1. Co(0001) (clean surface), surface Co atom (bonded to 9 Co, and to Al and Cl of the adsorbate; 0.1 Å above the adsorbate-free surface's top heavy atom) beside the adsorbed product of the step AlCl3 → AlCl2* + Cl*, at a coverage of 1.19/nm²: r²SCAN+rVV10 (remark: the product may have lower forms) shortest bond length Co-Co 2.41 Å, longest bond length Co-Co 2.56 Å, bond length Co-Al (to the adsorbate) 2.53 Å, bond length Co-Cl (to the adsorbate) 2.60 Å